Task: estimate the PBEsol result for Sr2Mn4Si3Ge (space group Amm2) (P = 2 GPa).
Answer: maximum first-shell bond length around silicon 2.347 Å and volumetric strain -2.343 %

Task: estimate the r2SCAN result for orthorhombic barium silicide (space group Pnma) (+0.75% isotropic strain within the (010) plane).
Answer: maximum first-shell bond length around silicon 2.414 Å and ε⊥ (normal to the (010) plane) -0.500 %

Task: estimate the r2SCAN result for beta-zirconium monosilicide (space group Cmcm).
Answer: maximum first-shell bond length around silicon 2.915 Å

Q: What does r2SCAN give for PbSi6CGe6 (space group Cm) (-0.5% isotropic strain within the (001) plane)?
A: The maximum first-shell bond length around silicon is 2.441 Å and the ε⊥ (normal to the (001) plane) is 0.213 %.

Task: estimate the r2SCAN result for Sn5SiC4 (space group Cm) (P = 16 GPa).
Answer: maximum first-shell bond length around silicon 3.341 Å and volumetric strain -12.87 %

Q: What does HSE06 give for Na4MgSi2Se6 (space group C2) (-3% uniaxial strain along [100])?
A: The maximum first-shell bond length around silicon is 2.298 Å and the average transverse strain is 0.747 %.

Q: What does r2SCAN give for Ba3Ge2Si2 (space group Immm) (P = 3 GPa)?
A: The maximum first-shell bond length around silicon is 2.446 Å and the volumetric strain is -6.188 %.

Task: estimate the r2SCAN result for Si5Ge3C2 (space group Cm) (P = 6 GPa).
Answer: maximum first-shell bond length around silicon 2.318 Å and volumetric strain -4.754 %

Task: estimate the HSE06 result for SnGe2C3Si2 (space group P1) (+1.2% biaxial strain in the (001) plane).
Answer: maximum first-shell bond length around silicon 1.984 Å and ε⊥ (normal to the (001) plane) -0.928 %

Task: estimate the r2SCAN result for La2Rh2SiGeN2 (space group Imma).
Answer: maximum first-shell bond length around silicon 1.766 Å

Task: estimate the HSE06 result for Si2CN4 (space group Aea2) (-4.5% biaxial strain in the (010) plane).
Answer: maximum first-shell bond length around silicon 1.709 Å and ε⊥ (normal to the (010) plane) 1.295 %

Task: estimate the r2SCAN result for HfTi3Si4 (space group Pmmm) (-3% uniaxial deformation along [100]).
Answer: maximum first-shell bond length around silicon 2.954 Å and average transverse strain 1.097 %

Task: estimate the r2SCAN result for SnGe2Si2 (space group Imm2) (+4.5% uniaxial deformation along [100]).
Answer: maximum first-shell bond length around silicon 2.599 Å and average transverse strain -0.964 %

Q: What does r2SCAN give for Ge3Si (space group C2/m) (+1% uniaxial strain along [100])?
A: The maximum first-shell bond length around silicon is 2.424 Å.

Q: What does HSE06 give for orthorhombic tridymite (SiO2) (space group C2221) (+2.4% biaxial strain in the (010) plane)?
A: The maximum first-shell bond length around silicon is 1.609 Å and the ε⊥ (normal to the (010) plane) is -0.442 %.

Task: estimate the r2SCAN result for Ag5Si (space group Amm2).
Answer: maximum first-shell bond length around silicon 2.874 Å

Q: What does r2SCAN give for Ge5Si5C2 (space group Cm) (+1.6% uniaxial deformation along [010])?
A: The maximum first-shell bond length around silicon is 2.475 Å and the average transverse strain is -0.311 %.